Computed values

DFT-PBEsol run on Cr3Si (space group Pm-3n) finished: shear modulus = 167 GPa, Young's modulus = 415 GPa; vs measured: shear modulus 137 GPa, Young's modulus 350 GPa
r2SCAN (on a learned potential's structures, which DFT didn't relax again where its forces were small, with any size correction from that potential's own relaxations) run on Pb3O4 (space group P42/mbc), ion: O, by: vacancy, directions: 1 finished: migration barrier for O by vacancies along the easiest path = 0.49 eV